Q: What does r²SCAN give for Mg4Zr3 (space group R-3m)?
A: The color coordinate difference a* − b* is -0.9.